We ran MS-B86bl on Ga8As3Sb5 [P1] and found that its electronic density of states near the Fermi level (within about 0.4 eV) is 0.042 states/eV per atom. When a neutral vacancy on the Na sublattice in sodium strontium oxide (Na2SrO2) [P-3m1] (calculated in a cell of 45 atoms) is calculated with r²SCAN, the total spin magnetic moment of the cell is 1 μB and the max. atomic spin moment m_s is 0.134 μB. As measured, ZnO (P63mc) has a formation enthalpy of -348.28 kJ/mol (298.15 K). When rock-salt zinc monoxide [Fm-3m] is calculated with r²SCAN, the formation enthalpy is -1.56 eV/atom. We ran EAM (force field) on a (110)-oriented surface of Fe-Co-Pt compound Fe2Co3Pt5 [P4/mmm] (film thickness 7.6 Å) and found that its specific surface energy is 2.61 J/m^2. When a (010)-oriented film of In-Sn compound InSn5 (film thickness ca. 14 Å, Miller indices {110} in the underlying tetragonal lattice, Pb substitution at the outermost Sn positions) is calculated with HSE06, the work function Φ is 3.63 eV. When a neutral B interstitial in PdAuIn4 [P4/mmm] (24-atom cell) is calculated with r²SCAN, the electronic density of states near the Fermi level (within about 0.4 eV) is 0.309 states/eV per atom. We ran r²SCAN on a (001) film of WAl (about 11 Å thick) and found that its work function Φ is 4.04 eV. We ran PBEsol+DMFT on Ni2AsSe2 [P6_3/mmc] and found that its maximum long-time d-shell magnetic moment in the paramagnetic phase is 0.070 μB, its highest instantaneous on-site magnetic moment of the d electrons is 1.042 μB and its quasiparticle mass enhancement is 1.177. We ran HSE12s on a (010)-oriented surface of Zr-Ti-Nb compound ZrTi2Nb6 [C2/m] (film thickness 4.6 Å) and found that its work function Φ is 4.33 eV. We ran HSE06 on a (110)-oriented surface of ruthenium iridium oxide (RuIrO4) [I4_1md] (film thickness 8.9 Å) and found that its computed bandgap is 0.00 eV. We ran bond-order (force field) on the (010) surface of Cd3Se2Te [Imm2] (13.2 Å film) and found that its specific surface energy is 0.71 J/m^2. We ran HSE06+D3(BJ) on a sheet of HfSeTe [P21/m] (2 layers) (remark: doubtful: this k-mesh is coarse for a metal) and found that its conduction band minimum below the vacuum level is 4.79 eV. We ran HSE06 on the (10-10) surface of Na3Ba3AsSb2 [P-62m] (21.6 Å film) and found that its computed direct band gap is 1.009 eV. We ran LDA on the alpha-Sr2CrO4 (001) surface [I4/mmm] (film thickness 6.3 Å) (remark: doubtful: it includes the strain energy of another functional's geometry) and found that its specific surface energy is 0.79 J/m^2. When a Cl atom occupying an O lattice site (next to 1 Nb) in ZrNbO4F [P222_1] (1 in every 16 substituted) is calculated with LDA (remark: doubtful), the total spin magnetic moment of the cell is 0.178 μB and the max. atomic spin moment m_s is 0.058 μB. We ran r²SCAN on a Pt atom occupying a Ru lattice site in magnesium ruthenium germanide (MgRu2Ge2) [P4/mbm] (1 in every 12 substituted) and found that its length of lattice vector a is 7.167 Å, its c-axis length is 2.915 Å, its mean dopant–neighbour distance over the 6 closest atoms is 2.642 Å and its atomic volume change ΔΩ/Ω_0 is 0.815 %. When a two-dimensional structure of titanium(II) chloride (TiCl2) is calculated with rMS-RPBEl, the conduction band minimum below the vacuum level is 3.06 eV. We ran PBEsol on a Sn atom occupying an Au lattice site in Au-Cu compound Au3Cu [Pm-3m] (1 in every 24 substituted) and found that its substitution energy is -0.05 eV. We ran r²SCAN on a (100)-oriented surface of W-Rh-Ni compound WRhNi6 [I4/mmm] (film thickness 5.5 Å) and found that its magnetic moment per atom is 0.30 μ_B/atom. We ran r²SCAN on BaGaAl [P-6m2] and found that its electronic density of states near the Fermi level (within about 0.2 eV) is 0.572 states/eV per atom and its average Fermi velocity is 3.419 10⁵ m/s. We ran vdW-DF-cx on a (100)-oriented surface of iron thallium sulfide (Fe2TlS2) [I4/mmm] (film thickness 7.3 Å) and found that its work function Φ is 4.40 eV. When the (101) surface of ScCuOS [P4/nmm] (13.2 Å film) is calculated with r2SCAN-L (remark: doubtful: the cells may differ in a second way, such as a distortion that only some of them made, so their differences needn't come from the stated change), the computed bandgap is 1.30 eV. When the Nb-V-Pd compound Nb5V3Pd [Imm2] is calculated with WC, the electronic density of states near the Fermi level (within about 0.4 eV) is 1.056 states/eV per atom. When the Nb-V-Au compound NbVAu10 [C2/m] is calculated with r²SCAN (remark: not the ground state), the magnetic moment per atom is 0.11 μ_B/atom.